r²SCAN+rVV10 gives a BaCl2 (001)/SrCaGe (001) stack, fit 2 a work of separation of 0.956 J/m², a shortest distance across of 2.73 Å and an interface dipole of -0.0900 eV.
r²SCAN+rVV10 predicts that P63/mmc Ru(0001) on P63/mmc Re(10-10), fit 3 has a work of separation of 6.15 J/m², a shortest distance across of 2.60 Å and a contact potential of 0.354 eV.
r²SCAN+rVV10 gives an IrO2 (100)/Cu (111) stack, fit 2 a work of separation of 2.54 J/m², a shortest distance across of 1.93 Å and a contact potential of 1.19 eV.
r²SCAN+rVV10 gives a Ti (0001)/BeS (110) stack (remark: this method failed a lab check: work of separation) a work of separation of 2.06 J/m².